crystal; symmetry; system; theory; remark; result
sinoite (disilicon dinitride oxide); -; carbon-boron pair (C_{N}–B_{Si}), charge -1, spin 1/2, about C1 symmetry, nucleus: O with 2 Si at 1.62 to 1.64 Å, 2.8 Å from the atom with the most spin; DD-PBE0 on HSE06 geometries; -; "isotropic ¹⁷O hyperfine coupling a -21.4 MHz; axial ¹⁷O hyperfine coupling b (A∥ = a + 2b) -2.72 MHz; quadrupole coupling eQVzz/h of ¹⁷O -5.36 MHz; net spin on the atom (in its Voronoi cell) 0.020 electrons"
rutile GeO2 (P42/mnm) with a 2.08% Zr fraction on the Ge sublattice (7.5×10²⁰ cm⁻³); -; neutral dopants in a periodic supercell, undoped r2SCAN lattice parameters, without SOC; TASK on r²SCAN geometries; the same calculation in HSE06 missed its lab check; calculated change in the band gap on doping (between the host-like band edges) 0.119 eV
reaction NH3* + F* → NH2* + HF* on the Al/Ru-terminated RuAl(110) surface; -; -; RPBE//rev-vdW-DF2; not checked against measurements; reaction energy (each species adsorbed separately) 0.92 eV
C-type yttrium sesquioxide; -; germanium-calcium pair (Ge_{Y}–Ca_{Y}), charge +1, spin 1/2, on the Y site with 6 O at a mean 2.28 Å and the Y site with 6 O at a mean 2.28 Å, about C1 symmetry, nucleus: Y with 6 O at 2.24 to 2.36 Å, 4.95 Å from the atom with the most spin; HSE06; the isotropic part lacks core polarization; "principal ⁸⁹Y hyperfine value (smallest in size) -0.28 MHz; principal ⁸⁹Y hyperfine value (middle in size) -0.29 MHz; principal ⁸⁹Y hyperfine value (largest in size) -1.99 MHz"
InN (10-10) surface, otherwise clean; -; "reaction SiH4(g) + NH2* → NH(SiH3)* + H2(g) (exchange with a surface group; the molecule's Si atom gives one of its own H atoms to the leaving group, and takes the surface's) at a surface In atom, N-H at a neighbouring site, 1.61 nm² periodic surface cell"; r²SCAN+rVV10; the surface rearranged as it relaxed; "length of the new Si-N bond in the product 1.68 Å; length of the new Si-H bond in the product 1.48 Å"
threefold-coordinated (sp²) amorphous BN; -; reaction B-N + HCl → B-Cl + H-N of one molecule with one B-N bond, one bond chosen for a low-lying TS, d(B–N) = 1.45 Å, ∠B–N–B = 112° and 115° from this bond, 3 N on the attacked B, 3 B on the leaving N; PBE0-D3(BJ) on r²SCAN+rVV10 geometries; "the glass is a bond-switching model; the molecule falls apart with next to no barrier; the attacked bond doesn't fully break"; calculated gap of the cell at Γ (in the product) 4.03 eV
bare AlN(10-10) surface with no adsorbates; -; "band of the antisymmetric Al-N stretch of N bonded to three Al and Hf (the 2nd highest in wavenumber of 3 such; one mode per cell) at the reacting site after the step Hf(NMe2)4 → Hf(NMe2)3* + NMe2*, 0.9 nm² per periodic cell"; r²SCAN+rVV10; the product may have lower forms; "mean length of the stretching bonds 1.890 Å; Cartesian force constant between the bond's two atoms (along the bond) 8.5 eV/Å²"
hydroxylated α-Al2O3(0001) slab carrying 15.3 bridging OH groups per square nanometer of surface; -; "C atom (in a molecule with no bond to the surface; bonded to 2 H and 2 C; one of 2 alike) of intact adsorbed 3-hexyne, adsorbed at an areal density of 0.73/nm²"; r²SCAN on r²SCAN+rVV10 geometries; -; "Bader charge of C (ground state) 0.13 e; Bader charge of C (with the core hole, counting its charge) -1.08 e; adsorbate's gain of Bader electrons with the core hole (which overstates the charge transfer) 0.06; range of the initial-state C 1s shifts over the like atoms (highest less lowest) 0.07 eV"
a single In adatom at a close-packed step of W(110); -; -; transition-state theory on PBEsol with r²SCAN+rVV10's prefactor; the same calculation in r2SCAN+rVV10 missed its lab check on barriers; "rate per path of hopping on the terrace (25 °C) 8e+07 s⁻¹; rate per path of hopping on the terrace (100 °C) 6.3e+08 s⁻¹; rate per path of hopping on the terrace (250 °C) 6.7e+09 s⁻¹; rate per path of hopping on the terrace (400 °C) 2.5e+10 s⁻¹"
amorphous In-Ga oxide (In:Ga = 1:5); -; "Ga atom (bonded to 4 O; 2.81 Å from the defect) at interstitial H (charge +1; as a hydroxyl; nearest metals Ga at 2.5 Å, Ga at 2.6 Å, In at 2.8 Å, Ga at 2.8 Å and Ga at 2.8 Å)"; HSE06 on r²SCAN geometries; "such values missed their lab check; a learned potential made the glass; includes a lasting rearrangement of the glass"; quadrupole coupling C_Q of ⁷¹Ga 18.9 MHz
a Si dangling bond (backed by three C) with added NH2 near the interface of SiO2 on the polar faces of 4H-SiC (model 3); -; 0.7 Å into the 4H-SiC from interface 1, the Si face, (0001), of 4H-SiC against SiO2; r²SCAN; "one site in one model; the site was built around H, so may be tight; a lower structure may be missing; its depth differs with its charge; not checked against measurements"; "binding energy (positive if bound) relative to a free NH2 radical (charge 0 before and after) 4.48 eV; binding energy (positive if bound) relative to a free NH2 radical (Fermi level at the VBM of 4H-SiC) 3.41 eV; binding energy (positive if bound) relative to a free NH2 radical (Fermi level at mid-gap of 4H-SiC) 4.48 eV; binding energy (positive if bound) relative to a free NH2 radical (Fermi level at the CBM of 4H-SiC) 4.32 eV"
fourth transition state in the aqueous cleavage of the Si-Si bond of SiHF-Si on an edge of a ten-atom cage cut from silicon and capped with H, as on a (100) face (a cluster model of silicon) by NH2O⁻; -; "3 further explicit waters, etchant at 1 mol/L, associative path; at this point: H transfer"; ωB97M-V/SMD//B3LYP-D4; -; "intrinsic atomic orbital charge on the central Si 1.32 e; intrinsic atomic orbital charge on the leaving Si -0.17 e"
bare Pnma-NiSi(010) (shortest cell edge along b); -; "Ta atom (in C8H24N4Ta; bonded to 4 N, and to 2 Ni of the surface) of reacted Ta(NMe2)5 (split into C8H24N4Ta (on Ni and Si) and C2H6N (on Ni and Si)), adsorbed at an areal density of 0.44/nm²"; r²SCAN+rVV10; "the thin slab distorts; the surface is metastable, as it has a lower form; other products may be lower"; "shortest bond length Ta-N 1.96 Å; longest bond length Ta-N 2.18 Å; shortest bond length Ta-Ni (to the surface) 2.66 Å; longest bond length Ta-Ni (to the surface) 2.80 Å; height above the adsorbate-free surface's top heavy atom 2.5 Å"
Cp adsorbed on Al-terminated Ni2Al3(10-11); -; -; RPBE//rev-vdW-DF2; the same calculation in rev-vdW-DF2 missed its lab check; formation energy (against CH4(g) and H2(g)) 5.74 eV
Ni (nickel); Fm-3m; interstitial bromine, ferromagnetic, preferred site, Br reference: Br2(g); PBEsol on rescaled RPBE geometries; "not checked against measurements; the small cell strains the interstitial, raising its energy"; "solution energy (without zero-point energy) 6.10 eV; solution energy (with zero-point energy from RPBE) 6.14 eV"
CH2C(C)NH2 adsorbate on the Co/Si-terminated CoSi2(110) facet; -; -; optB88-vdW//rev-vdW-DF2; the same calculation in rev-vdW-DF2 missed its lab check; formation energy (against CH4(g), NH3(g) and H2(g)) 3.44 eV